Computed values

r2SCAN+rVV10 run on barium zinc bismuth oxide (Ba2Zn2Bi2O) (space group P6_3/mmc), (10-10) surface plane, outermost layer Ba (out of 4 Ba), subsurface Zn2O (out of Zn2Bi2O), 2 Bi (out of Zn2Bi2O), 3 Ba (out of 4 Ba) and Zn2Bi2O finished: surface energy = 1.00 J/m2
DFT-r2SCAN run on niobium chromium nitride (Nb3Cr3N) (space group Fd-3m), (110) surface plane, outermost layer a half layer of Cr, subsurface 2 Nb and, on the other side, outermost layer a half layer of Cr, subsurface Nb2Cr3N finished: mean surface energy = 2.57 J/m², mean tensile surface stress averaged over directions = 0.6 N/m